Simulation summary

## rhombohedral La₄AuAg₂Ga(101̄0) surface in R3̄m, No. 166, d_slab = 4.6 Å
DFT-r2SCAN results
work function: 2.8 eV

## BaMg5Pt2 in Immm, (010) surface, 4.1 Å film
HSE12s results
work function: 3.1 eV

## tetragonal CaMgYZn(110) surface in P4mm, No. 99, d_slab = 7.6 Å
DFT-HSE06 results
work function: 3.2 eV

## hexagonal trititanium aluminide (Ti₃Al) in P6₃/mmc, No. 194, (101̄0) surface plane, d_slab = 19.7 Å
MGGAC results
work function: 3.5 eV